gas-phase reaction Si(CH3)3(N(CH3)2) + cyclo[OSiH2OSiH2OSiH2OSiH2] → Si(CH3)3(OSiH2OSiH2OSiH2OSiH2N(CH3)2), second reactant: a molecular model of a siloxane ring of four Si; surface modeled: silica
functional: transition-state theory with Eckart tunneling on r2SCAN-D4//ωB97X-D3(BJ)
remark: not checked against measurements
log10 of the rate constant in cm³ molecule⁻¹ s⁻¹ (100 °C, high-pressure limit): -32.3
log10 of the rate constant in cm³ molecule⁻¹ s⁻¹ (200 °C, high-pressure limit): -29.2
log10 of the rate constant in cm³ molecule⁻¹ s⁻¹ (300 °C, high-pressure limit): -27.1
log10 of the rate constant in cm³ molecule⁻¹ s⁻¹ (400 °C, high-pressure limit): -25.7

gas-phase reaction Si(CH3)3(NHSi(CH3)3) + SiH3OH → Si(CH3)3(OSiH3) + Si(CH3)3(NH2), second reactant: a molecular model of a lone silanol, in its smallest model; surface modeled: silica
functional: transition-state theory with Eckart tunneling on r2SCAN-D4//ωB97X-D3(BJ)
remark: not checked against measurements
log10 of the rate constant in cm³ molecule⁻¹ s⁻¹ (100 °C, high-pressure limit): -25.8
log10 of the rate constant in cm³ molecule⁻¹ s⁻¹ (200 °C, high-pressure limit): -23.6
log10 of the rate constant in cm³ molecule⁻¹ s⁻¹ (300 °C, high-pressure limit): -22.2
log10 of the rate constant in cm³ molecule⁻¹ s⁻¹ (400 °C, high-pressure limit): -21.3

gas-phase reaction SiHCl3 + CH3OH → SiCl3OCH3 + H2
functional: transition-state theory with Eckart tunneling on r2SCAN-D4//ωB97X-D3(BJ)
remark: the same calculation in ωB97M-V missed its lab check on rates
log10 of the rate constant in cm³ molecule⁻¹ s⁻¹ (100 °C, high-pressure limit): -28.2
log10 of the rate constant in cm³ molecule⁻¹ s⁻¹ (200 °C, high-pressure limit): -25.4
log10 of the rate constant in cm³ molecule⁻¹ s⁻¹ (300 °C, high-pressure limit): -23.5
log10 of the rate constant in cm³ molecule⁻¹ s⁻¹ (400 °C, high-pressure limit): -22.1

gas-phase conversion of Co(CH2CHCH2)(CO)3 to Co(SiH3)(CO)3 via silylation by Si2H6 with release of SiH3CH2CHCH2
functional: transition-state theory with Eckart tunneling on PBE0-D3(BJ)//ωB97X-D3(BJ)
remark: not checked against measurements; part of the path wasn't followed, so the barrier may be higher
log10 of the rate constant in cm³ molecule⁻¹ s⁻¹ (100 °C, high-pressure limit): -26.5
log10 of the rate constant in cm³ molecule⁻¹ s⁻¹ (200 °C, high-pressure limit): -24.0
log10 of the rate constant in cm³ molecule⁻¹ s⁻¹ (300 °C, high-pressure limit): -22.4
log10 of the rate constant in cm³ molecule⁻¹ s⁻¹ (400 °C, high-pressure limit): -21.2

gas-phase reaction HfCpCl3 + SiF(OH)(OSiH3)2 → Hf(OSiF(OSiH3)2)CpCl2 + HCl, second reactant: a molecular model of a silanol beside a fluoride; surface modeled: silica
functional: transition-state theory with Eckart tunneling on r2SCAN-D4//ωB97X-D3(BJ)
remark: not checked against measurements; overstated, as the saddle lies below the reactants
log10 of the rate constant in cm³ molecule⁻¹ s⁻¹ (100 °C, high-pressure limit): -17.4
log10 of the rate constant in cm³ molecule⁻¹ s⁻¹ (200 °C, high-pressure limit): -17.5
log10 of the rate constant in cm³ molecule⁻¹ s⁻¹ (300 °C, high-pressure limit): -17.5
log10 of the rate constant in cm³ molecule⁻¹ s⁻¹ (400 °C, high-pressure limit): -17.5

the gas-phase reaction NH3 + cyclo[NHSiH2NHSiH2] → NH2SiH2NHSiH2NH2, second reactant: a molecular model of a silazane ring of two Si; surface modeled: silicon nitride
functional: transition-state theory with Eckart tunneling on PW6B95-D3(BJ)//ωB97X-D3(BJ)
remark: not checked against measurements; a structure keeps a stray imaginary mode
log10 of the rate constant in cm³ molecule⁻¹ s⁻¹ (100 °C, high-pressure limit): -22.6
log10 of the rate constant in cm³ molecule⁻¹ s⁻¹ (200 °C, high-pressure limit): -20.7
log10 of the rate constant in cm³ molecule⁻¹ s⁻¹ (300 °C, high-pressure limit): -19.4
log10 of the rate constant in cm³ molecule⁻¹ s⁻¹ (400 °C, high-pressure limit): -18.5

gas-phase oxidative addition Rh(MeCp) + Si2H6 → Rh(MeCp)(SiH3)2
functional: transition-state theory with Eckart tunneling on PW6B95-D3(BJ)//ωB97X-D3(BJ)
remark: the same calculation in ωB97M-V missed its lab check on rates; in ωB97M-V at 300 °C it's limited by collisions, so only an upper bound; needs a change of spin, so may be far slower; overstated, as the saddle lies below the reactants; may be far slower at low pressure; a path in another spin may be far faster
log10 of the rate constant in cm³ molecule⁻¹ s⁻¹ (100 °C, triplet path, high-pressure limit): -9.5
log10 of the rate constant in cm³ molecule⁻¹ s⁻¹ (200 °C, triplet path, high-pressure limit): -9.4
log10 of the rate constant in cm³ molecule⁻¹ s⁻¹ (300 °C, triplet path, high-pressure limit): -9.4
log10 of the rate constant in cm³ molecule⁻¹ s⁻¹ (400 °C, triplet path, high-pressure limit): -9.4

bimolecular gas-phase addition step SiH4 + WOCl4 → W(SiH3)(OH)Cl4
functional: transition-state theory with Eckart tunneling on CCSD(T)//ωB97X-D3(BJ)
remark: not checked against measurements; may be far slower at low pressure; its basis overbinds saddles with such heavy atoms, so the barrier is probably too low
log10 of the rate constant in cm³ molecule⁻¹ s⁻¹ (100 °C, high-pressure limit): -41.3
log10 of the rate constant in cm³ molecule⁻¹ s⁻¹ (200 °C, high-pressure limit): -35.5
log10 of the rate constant in cm³ molecule⁻¹ s⁻¹ (300 °C, high-pressure limit): -31.6
log10 of the rate constant in cm³ molecule⁻¹ s⁻¹ (400 °C, high-pressure limit): -28.8

the gas-phase protolysis TaF5 + HN(CH3)2 → Ta(N(CH3)2)F4 + HF
functional: transition-state theory with Eckart tunneling on CCSD(T)//ωB97X-D3(BJ)
remark: the same calculation in ωB97M-V missed its lab check on rates; the pair may be trapped as a complex; its basis overbinds saddles with such heavy atoms, so the barrier is probably too low
log10 of the rate constant in cm³ molecule⁻¹ s⁻¹ (100 °C, high-pressure limit): -18.2
log10 of the rate constant in cm³ molecule⁻¹ s⁻¹ (200 °C, high-pressure limit): -17.2
log10 of the rate constant in cm³ molecule⁻¹ s⁻¹ (300 °C, high-pressure limit): -16.5
log10 of the rate constant in cm³ molecule⁻¹ s⁻¹ (400 °C, high-pressure limit): -15.9

gas-phase reaction WCl5 + Si(OH)(OSiH3)3 → W(OSi(OSiH3)3)Cl4 + HCl, second reactant: a molecular model of a lone silanol; surface modeled: silica
functional: transition-state theory with Eckart tunneling on PW6B95-D3(BJ)//ωB97X-D3(BJ)
remark: not checked against measurements; overstated, as the saddle lies below the reactants; strong spin-orbit coupling is left out
log10 of the rate constant in cm³ molecule⁻¹ s⁻¹ (100 °C, high-pressure limit): -14.5
log10 of the rate constant in cm³ molecule⁻¹ s⁻¹ (200 °C, high-pressure limit): -15.0
log10 of the rate constant in cm³ molecule⁻¹ s⁻¹ (300 °C, high-pressure limit): -15.3
log10 of the rate constant in cm³ molecule⁻¹ s⁻¹ (400 °C, high-pressure limit): -15.4

gas-phase silylation Co(acac)2 + SiH4 → Co(SiH3)(acac) + Hacac, Hacac: acetylacetone (enol), acac: acetylacetonate
functional: transition-state theory with Eckart tunneling on PBE0-D3(BJ)//ωB97X-D3(BJ)
remark: not checked against measurements
log10 of the rate constant in cm³ molecule⁻¹ s⁻¹ (100 °C, high-pressure limit): -32.0
log10 of the rate constant in cm³ molecule⁻¹ s⁻¹ (200 °C, high-pressure limit): -27.8
log10 of the rate constant in cm³ molecule⁻¹ s⁻¹ (300 °C, high-pressure limit): -25.1
log10 of the rate constant in cm³ molecule⁻¹ s⁻¹ (400 °C, high-pressure limit): -23.1

the gas-phase oxidative addition WCp2 + HCl → WHCp2Cl
functional: transition-state theory with Eckart tunneling on ωB97M-V//ωB97X-D3(BJ)
remark: this method missed its lab check on rates; needs a change of spin, so may be far slower; overstated, as the saddle lies below the reactants; may be far slower at low pressure; strong spin-orbit coupling is left out
log10 of the rate constant in cm³ molecule⁻¹ s⁻¹ (100 °C, triplet path, high-pressure limit): -12.3
log10 of the rate constant in cm³ molecule⁻¹ s⁻¹ (200 °C, triplet path, high-pressure limit): -12.5
log10 of the rate constant in cm³ molecule⁻¹ s⁻¹ (300 °C, triplet path, high-pressure limit): -12.6
log10 of the rate constant in cm³ molecule⁻¹ s⁻¹ (400 °C, triplet path, high-pressure limit): -12.6

bimolecular gas-phase addition step NH3 + WOCl4 → W(NH2)(OH)Cl4
functional: transition-state theory with Eckart tunneling on r2SCAN-D4//ωB97X-D3(BJ)
remark: not checked against measurements; may be far slower at low pressure
log10 of the rate constant in cm³ molecule⁻¹ s⁻¹ (100 °C, high-pressure limit): -28.8
log10 of the rate constant in cm³ molecule⁻¹ s⁻¹ (200 °C, high-pressure limit): -25.6
log10 of the rate constant in cm³ molecule⁻¹ s⁻¹ (300 °C, high-pressure limit): -23.4
log10 of the rate constant in cm³ molecule⁻¹ s⁻¹ (400 °C, high-pressure limit): -21.8

the gas-phase silylation RuCl2(CO)3 + SiH4 → Ru(SiH3)Cl(CO)3 + HCl
functional: transition-state theory with Eckart tunneling on CCSD(T)//ωB97X-D3(BJ)
remark: not checked against measurements; its basis overbinds saddles with such heavy atoms, so the barrier is probably too low
log10 of the rate constant in cm³ molecule⁻¹ s⁻¹ (100 °C, high-pressure limit): -13.1
log10 of the rate constant in cm³ molecule⁻¹ s⁻¹ (200 °C, high-pressure limit): -13.1
log10 of the rate constant in cm³ molecule⁻¹ s⁻¹ (300 °C, high-pressure limit): -13.1
log10 of the rate constant in cm³ molecule⁻¹ s⁻¹ (400 °C, high-pressure limit): -13.0

the gas-phase reaction HfCp2Cl2 + cyclo[CH2SiH2CH2SiH2] → Hf(CH2SiH2CH2SiH2Cl)Cp2Cl, second reactant: a molecular model of a carbosilane ring of two Si; surface modeled: a low-k organosilicate
functional: transition-state theory with Eckart tunneling on r2SCAN-D4//ωB97X-D3(BJ)
remark: not checked against measurements; another of the model's groups binds in the highest saddle, which may lie too low
log10 of the rate constant in cm³ molecule⁻¹ s⁻¹ (100 °C, high-pressure limit): -39.9
log10 of the rate constant in cm³ molecule⁻¹ s⁻¹ (200 °C, high-pressure limit): -34.8
log10 of the rate constant in cm³ molecule⁻¹ s⁻¹ (300 °C, high-pressure limit): -31.5
log10 of the rate constant in cm³ molecule⁻¹ s⁻¹ (400 °C, high-pressure limit): -29.2

the gas-phase addition RuOF4 + NH3 → Ru(NH2)(OH)F4
functional: transition-state theory with Eckart tunneling on ωB97M-V//ωB97X-D3(BJ)
remark: not checked against measurements; spin-contaminated; needs a change of spin, so may be far slower; may be far slower at low pressure
log10 of the rate constant in cm³ molecule⁻¹ s⁻¹ (100 °C, triplet path, high-pressure limit): -25.3
log10 of the rate constant in cm³ molecule⁻¹ s⁻¹ (200 °C, triplet path, high-pressure limit): -22.9
log10 of the rate constant in cm³ molecule⁻¹ s⁻¹ (300 °C, triplet path, high-pressure limit): -21.1
log10 of the rate constant in cm³ molecule⁻¹ s⁻¹ (400 °C, triplet path, high-pressure limit): -19.7

gas-phase ligand metathesis Ir(acac)(CO)2 + SiH2Cl2 → IrH(CO)2 + SiHCl2OC(CH3)(CHC(CH3)(O)), acac: acetylacetonate
functional: transition-state theory with Eckart tunneling on PW6B95-D3(BJ)//ωB97X-D3(BJ)
remark: not checked against measurements
log10 of the rate constant in cm³ molecule⁻¹ s⁻¹ (100 °C, high-pressure limit): -27.7
log10 of the rate constant in cm³ molecule⁻¹ s⁻¹ (200 °C, high-pressure limit): -25.1
log10 of the rate constant in cm³ molecule⁻¹ s⁻¹ (300 °C, high-pressure limit): -23.3
log10 of the rate constant in cm³ molecule⁻¹ s⁻¹ (400 °C, high-pressure limit): -22.1

gas-phase ligand exchange SiH3N(CH3)2 + Al(CH3)3 → SiH3CH3 + Al(N(CH3)2)(CH3)2
functional: transition-state theory with Eckart tunneling on PBE0-D3(BJ)//ωB97X-D3(BJ)
remark: not checked against measurements; overstated, as the saddle lies below the reactants
log10 of the rate constant in cm³ molecule⁻¹ s⁻¹ (100 °C, high-pressure limit): -17.1
log10 of the rate constant in cm³ molecule⁻¹ s⁻¹ (200 °C, high-pressure limit): -16.9
log10 of the rate constant in cm³ molecule⁻¹ s⁻¹ (300 °C, high-pressure limit): -16.7
log10 of the rate constant in cm³ molecule⁻¹ s⁻¹ (400 °C, high-pressure limit): -16.6

bimolecular gas-phase addition step N2H4 + MoO2F2 → MoO(NH2NH)(OH)F2
functional: transition-state theory with Eckart tunneling on r2SCAN-D4//ωB97X-D3(BJ)
remark: not checked against measurements; may be far slower at low pressure
log10 of the rate constant in cm³ molecule⁻¹ s⁻¹ (100 °C, high-pressure limit): -19.4
log10 of the rate constant in cm³ molecule⁻¹ s⁻¹ (200 °C, high-pressure limit): -18.5
log10 of the rate constant in cm³ molecule⁻¹ s⁻¹ (300 °C, high-pressure limit): -17.9
log10 of the rate constant in cm³ molecule⁻¹ s⁻¹ (400 °C, high-pressure limit): -17.4

gas-phase reaction CH3CH2SH + cyclo[OSiH2OSiH2OSiH2] → CH3CH2SSiH2OSiH2OSiH2OH, second reactant: a molecular model of a siloxane ring of three Si; surface modeled: silica
functional: transition-state theory with Eckart tunneling on PW6B95-D3(BJ)//ωB97X-D3(BJ)
remark: not checked against measurements
log10 of the rate constant in cm³ molecule⁻¹ s⁻¹ (100 °C, high-pressure limit): -33.1
log10 of the rate constant in cm³ molecule⁻¹ s⁻¹ (200 °C, high-pressure limit): -29.2
log10 of the rate constant in cm³ molecule⁻¹ s⁻¹ (300 °C, high-pressure limit): -26.7
log10 of the rate constant in cm³ molecule⁻¹ s⁻¹ (400 °C, high-pressure limit): -24.9

the gas-phase protolysis NbBr5 + N2H4 → Nb(NH2NH)Br4 + HBr
functional: transition-state theory with Eckart tunneling on r2SCAN-D4//ωB97X-D3(BJ)
remark: the same calculation in ωB97M-V missed its lab check on rates; overstated, as the saddle lies below the reactants
log10 of the rate constant in cm³ molecule⁻¹ s⁻¹ (100 °C, high-pressure limit): -10.8
log10 of the rate constant in cm³ molecule⁻¹ s⁻¹ (200 °C, high-pressure limit): -11.8
log10 of the rate constant in cm³ molecule⁻¹ s⁻¹ (300 °C, high-pressure limit): -12.5
log10 of the rate constant in cm³ molecule⁻¹ s⁻¹ (400 °C, high-pressure limit): -12.9

bimolecular gas-phase addition step BCl3 + MoOF4 → Mo(BCl2O)ClF4
functional: transition-state theory with Eckart tunneling on r2SCAN-D4//ωB97X-D3(BJ)
remark: not checked against measurements; may be far slower at low pressure
log10 of the rate constant in cm³ molecule⁻¹ s⁻¹ (100 °C, high-pressure limit): -22.7
log10 of the rate constant in cm³ molecule⁻¹ s⁻¹ (200 °C, high-pressure limit): -21.0
log10 of the rate constant in cm³ molecule⁻¹ s⁻¹ (300 °C, high-pressure limit): -19.8
log10 of the rate constant in cm³ molecule⁻¹ s⁻¹ (400 °C, high-pressure limit): -19.0

gas-phase protolysis Rh(Me-amd)(CO)2 + HCl → RhCl(CO)2 + HMe-amd, HMe-amd: N,N'-dimethylacetamidine, Me-amd: N,N'-dimethylacetamidinate
functional: transition-state theory with Eckart tunneling on r2SCAN-D4//ωB97X-D3(BJ)
remark: the same calculation in ωB97M-V missed its lab check on rates; overstated, as the saddle lies below the reactants; the pair may be trapped as a complex
log10 of the rate constant in cm³ molecule⁻¹ s⁻¹ (100 °C, high-pressure limit): -14.3
log10 of the rate constant in cm³ molecule⁻¹ s⁻¹ (200 °C, high-pressure limit): -12.7
log10 of the rate constant in cm³ molecule⁻¹ s⁻¹ (300 °C, high-pressure limit): -12.2
log10 of the rate constant in cm³ molecule⁻¹ s⁻¹ (400 °C, high-pressure limit): -12.4

gas-phase conversion of BCl3 to BCl2SiCl3 via silylation by SiHCl3 with release of HCl
functional: transition-state theory with Eckart tunneling on PW6B95-D3(BJ)//ωB97X-D3(BJ)
remark: not checked against measurements
log10 of the rate constant in cm³ molecule⁻¹ s⁻¹ (100 °C, high-pressure limit): -40.4
log10 of the rate constant in cm³ molecule⁻¹ s⁻¹ (200 °C, high-pressure limit): -34.9
log10 of the rate constant in cm³ molecule⁻¹ s⁻¹ (300 °C, high-pressure limit): -31.3
log10 of the rate constant in cm³ molecule⁻¹ s⁻¹ (400 °C, high-pressure limit): -28.7

gas-phase reaction MoOF4 + SiH3NHSiH3 → MoO(N(SiH3)2)F3 + HF, second reactant: a molecular model of an imide bridge; surface modeled: silicon nitride
functional: transition-state theory with Eckart tunneling on r2SCAN-D4//ωB97X-D3(BJ) (ωB97X-V for some structures)
remark: not checked against measurements
log10 of the rate constant in cm³ molecule⁻¹ s⁻¹ (100 °C, high-pressure limit): -21.3
log10 of the rate constant in cm³ molecule⁻¹ s⁻¹ (200 °C, high-pressure limit): -20.0
log10 of the rate constant in cm³ molecule⁻¹ s⁻¹ (300 °C, high-pressure limit): -19.2
log10 of the rate constant in cm³ molecule⁻¹ s⁻¹ (400 °C, high-pressure limit): -18.5

gas-phase ligand-exchange reaction SiF4 + AlCl3 → SiClF3 + AlCl2F
functional: transition-state theory with Eckart tunneling on PBE0-D3(BJ)//ωB97X-D3(BJ)
remark: not checked against measurements
log10 of the rate constant in cm³ molecule⁻¹ s⁻¹ (100 °C, high-pressure limit): -17.7
log10 of the rate constant in cm³ molecule⁻¹ s⁻¹ (200 °C, high-pressure limit): -17.0
log10 of the rate constant in cm³ molecule⁻¹ s⁻¹ (300 °C, high-pressure limit): -16.5
log10 of the rate constant in cm³ molecule⁻¹ s⁻¹ (400 °C, high-pressure limit): -16.1

gas-phase reaction Al(CH3CH(CH3)O)(CH3)2 + Si(NH2)(OSiH3)3 → Al(CH3)2(NH2) + Si(OSiH3)3(OCH(CH3)2), second reactant: a molecular model of an amino group on oxide; surface modeled: silicon oxynitride
functional: transition-state theory with Eckart tunneling on PW6B95-D3(BJ)//ωB97X-D3(BJ)
remark: not checked against measurements; overstated, as the saddle lies below the reactants
log10 of the rate constant in cm³ molecule⁻¹ s⁻¹ (100 °C, high-pressure limit): -10.2
log10 of the rate constant in cm³ molecule⁻¹ s⁻¹ (200 °C, high-pressure limit): -10.3
log10 of the rate constant in cm³ molecule⁻¹ s⁻¹ (300 °C, high-pressure limit): -10.9
log10 of the rate constant in cm³ molecule⁻¹ s⁻¹ (400 °C, high-pressure limit): -11.9

gas-phase conversion of Si(OCH3)4 to CH3OSi(OCH3)(SiH3)OCH3 via silylation by Si2H6 with release of SiH3OCH3
functional: transition-state theory with Eckart tunneling on PW6B95-D3(BJ)//ωB97X-D3(BJ)
remark: not checked against measurements
log10 of the rate constant in cm³ molecule⁻¹ s⁻¹ (100 °C, high-pressure limit): -39.5
log10 of the rate constant in cm³ molecule⁻¹ s⁻¹ (200 °C, high-pressure limit): -34.3
log10 of the rate constant in cm³ molecule⁻¹ s⁻¹ (300 °C, high-pressure limit): -31.0
log10 of the rate constant in cm³ molecule⁻¹ s⁻¹ (400 °C, high-pressure limit): -28.5

the gas-phase abstraction BBr3 + SiH3 → BBr2 + SiH3Br
functional: transition-state theory with Eckart tunneling on PBE0-D3(BJ)//ωB97X-D3(BJ)
log10 of the rate constant in cm³ molecule⁻¹ s⁻¹ (100 °C, high-pressure limit): -16.1
log10 of the rate constant in cm³ molecule⁻¹ s⁻¹ (200 °C, high-pressure limit): -15.6
log10 of the rate constant in cm³ molecule⁻¹ s⁻¹ (300 °C, high-pressure limit): -15.2
log10 of the rate constant in cm³ molecule⁻¹ s⁻¹ (400 °C, high-pressure limit): -14.9

the gas-phase reaction Si(OCH3)3(CH2CH2CH3) + SiH(OSiH3)3 → SiH(OCH3)2(CH2CH2CH3) + Si(OCH3)(OSiH3)3, second reactant: a molecular model of a hydride; surface modeled: silica
functional: transition-state theory with Eckart tunneling on PBE0-D3(BJ)//ωB97X-D3(BJ)
remark: not checked against measurements
log10 of the rate constant in cm³ molecule⁻¹ s⁻¹ (100 °C, high-pressure limit): -27.8
log10 of the rate constant in cm³ molecule⁻¹ s⁻¹ (200 °C, high-pressure limit): -25.6
log10 of the rate constant in cm³ molecule⁻¹ s⁻¹ (300 °C, high-pressure limit): -24.1
log10 of the rate constant in cm³ molecule⁻¹ s⁻¹ (400 °C, high-pressure limit): -23.0

gas-phase insertion MoH2Cp2 + SiCl2 → MoH(SiHCl2)Cp2
functional: transition-state theory with Eckart tunneling on r2SCAN-D4//ωB97X-D3(BJ)
remark: the same calculation in ωB97M-V missed its lab check on rates; part of the path wasn't followed, so the barrier may be higher; may be far slower at low pressure
log10 of the rate constant in cm³ molecule⁻¹ s⁻¹ (100 °C, high-pressure limit): -14.3
log10 of the rate constant in cm³ molecule⁻¹ s⁻¹ (200 °C, high-pressure limit): -14.4
log10 of the rate constant in cm³ molecule⁻¹ s⁻¹ (300 °C, high-pressure limit): -14.4
log10 of the rate constant in cm³ molecule⁻¹ s⁻¹ (400 °C, high-pressure limit): -14.4

gas-phase reaction TiF4 + HCOOH → Ti(HCOO)F3 + HF
functional: transition-state theory with Eckart tunneling on PW6B95-D3(BJ)//ωB97X-D3(BJ)
remark: the same calculation in ωB97M-V missed its lab check on rates
log10 of the rate constant in cm³ molecule⁻¹ s⁻¹ (100 °C, high-pressure limit): -18.3
log10 of the rate constant in cm³ molecule⁻¹ s⁻¹ (200 °C, high-pressure limit): -17.3
log10 of the rate constant in cm³ molecule⁻¹ s⁻¹ (300 °C, high-pressure limit): -16.6
log10 of the rate constant in cm³ molecule⁻¹ s⁻¹ (400 °C, high-pressure limit): -16.1